{"formula": "potassium scandium niobium oxide KScNb2O6", "sg": "P4/mmm", "xc": "DFT (PBE)", "lowest zone-center optical phonon frequency (negative if imaginary) [cm-1]": -160.4}
{"formula": "As1 Bi3", "sg": "Cm", "xc": "rVV10", "lowest zone-center optical phonon frequency (negative if imaginary) [cm-1]": 29.77}
{"formula": "HfZrN2", "sg": "P4/mmm", "xc": "SevenNet-0 (machine-learned potential)", "lowest zone-center optical phonon frequency (negative if imaginary) [cm-1]": -39.93}
{"formula": "CuAu-ordered Ga2PAs", "sg": "P-4m2", "xc": "DFT (PBE)", "lowest zone-center optical phonon frequency (negative if imaginary) [cm-1]": 88.67}
{"formula": "CoF2", "sg": "P42/mnm", "xc": "MACE-MPA-0 (machine-learned potential)", "lowest zone-center optical phonon frequency (negative if imaginary) [cm-1]": 77.45}
{"formula": "Ga2 Se1 Te1", "sg": "R3m", "case": "-3.6% biaxial strain parallel to (0001)", "xc": "PET-OMAD-S+D3(BJ) (machine-learned potential)", "lowest zone-center optical phonon frequency (negative if imaginary) [cm-1]": 43.19}
{"formula": "indium aluminum arsenide InAl2As3", "sg": "P3m1", "case": "under uniaxial strain of +1.6% in the [0001] direction", "xc": "DFT (PBEsol)", "lowest zone-center optical phonon frequency (negative if imaginary) [cm-1]": 47.56}
{"formula": "HfSSe", "sg": "P3m1", "case": "+1% biaxial strain in the (0001) plane", "xc": "PBE+D3(BJ)", "lowest zone-center optical phonon frequency (negative if imaginary) [cm-1]": 108.0}
{"formula": "intermetallic VNiAg", "sg": "Imm2", "xc": "PET-OMat-S (machine-learned potential)", "lowest zone-center optical phonon frequency (negative if imaginary) [cm-1]": 145.7}
{"formula": "Ge3 Sn1", "sg": "P3m1", "xc": "DFT (PBEsol)", "lowest zone-center optical phonon frequency (negative if imaginary) [cm-1]": 39.05}
{"formula": "molybdenum tungsten sulfide MoWS4", "sg": "P-6m2", "xc": "GFN1-xTB (tight binding)", "remark": "doubtful: it relaxed to a cell whose proportions differ from the given one's by over 8%", "lowest zone-center optical phonon frequency (negative if imaginary) [cm-1]": 22.72}
{"formula": "gallium aluminum nitride GaAlN2", "sg": "P4/mmm", "xc": "r2SCAN meta-GGA", "lowest zone-center optical phonon frequency (negative if imaginary) [cm-1]": 234.2}